Task: estimate the PET-MAD-S 1.6 (machine-learned potential) result for intermetallic Ag2Cu2Al in R3m (+2.4% uniaxial strain parallel to [0001]).
Answer: total energy per atom referenced to zero strain 3.548 meV/atom and applied uniaxial stress (σ > 0 for tension) 3.273 GPa

Q: What does PET-OMat-S (machine-learned potential) give for tungsten molybdenum chromium nitride (WMo6CrN8) in Pm (+2% biaxial strain parallel to (001), zero out-of-plane strain)?
A: The total energy per atom referenced to zero strain is 17.92 meV/atom and the avg. in-plane stress (+ = tension) is 13.84 GPa.